| Crystal | Case | Functional | Remark | Transition level below conduction band (0/-2) [eV] |
|---|---|---|---|---|
| O interstitial in amorphous In-Ga-Zn-O (In:Ga:Zn = 4:1:1) | site that at defect charge 0 hosts a peroxo group, with two O–In bonds of 2.10 and 2.37 Å from one O and two of 2.23 and 2.28 Å from the other | HSE06 | a learned potential made the glass; not checked against measurements, and a related check on crystals missed; the RPA puts such levels lower in energy; one site in one model | 0.93 |